HSE06 gives TaOAt2 (C2/m) a theoretical least direct gap of 1.54 eV, a theoretical band gap with spin-orbit coupling of 1.15 eV and a theoretical least direct gap with spin-orbit coupling of 1.30 eV.

r²SCAN+rVV10 gives Tl9NpTe6 (I4/m) a theoretical least direct gap of 0.86 eV and a theoretical band gap with spin-orbit coupling of 0.42 eV.

HSE06 gives Cs2Ac2US6 (C2/m) a theoretical least direct gap of 2.79 eV.

HSE06 gives Li4PtRhO6 (C2) a theoretical least direct gap of 1.65 eV.

r2SCAN gives Sr5O(PO4)3 (P63/m) a theoretical least direct gap of 1.77 eV.

HSE06 predicts that manganese(III) arsenate (Cmmm) has a theoretical least direct gap of 3.61 eV.

r2SCAN predicts that Na2BiAtO6 (P21/c) has a theoretical least direct gap of 1.18 eV, a theoretical band gap with spin-orbit coupling of 0.43 eV and a theoretical least direct gap with spin-orbit coupling of 1.03 eV.

HSE06 predicts that LiPuSn2Se4 (P2/m) has a theoretical least direct gap of 1.16 eV.

HSE06 predicts that SrAgCdF6 (C2) has a theoretical least direct gap of 2.90 eV.

r²SCAN+rVV10 predicts that Cs2HgSn3Se8 (P212121) has a theoretical least direct gap of 1.40 eV and a theoretical band gap with spin-orbit coupling of 1.33 eV. Measurements on it find a band gap of 1.96 eV (orthorhombic).

HSE06 predicts that C10H11CrNO2 (P21/m) has a theoretical least direct gap of 4.14 eV and a theoretical band gap with spin-orbit coupling of 4.14 eV.

HSE06 predicts that C10H11BrN3O3Re (P-1) has a theoretical least direct gap of 4.48 eV, a theoretical band gap with spin-orbit coupling of 4.31 eV and a theoretical least direct gap with spin-orbit coupling of 4.39 eV.

r2SCAN gives Na3Sc3SnO8 (R-3m) a theoretical least direct gap of 4.05 eV and a theoretical band gap with spin-orbit coupling of 4.00 eV.

HSE06 gives Rb2Zn3SiP4 (C222) a theoretical least direct gap of 1.40 eV and a theoretical band gap with spin-orbit coupling of 1.40 eV.

HSE06 gives RbAg2MnCl8 (P-1) a theoretical least direct gap of 1.41 eV.

HSE06 predicts that SnGe2Se3 (P21/m) has a theoretical least direct gap of 0.52 eV, a theoretical band gap with spin-orbit coupling of 0.43 eV and a theoretical least direct gap with spin-orbit coupling of 0.50 eV.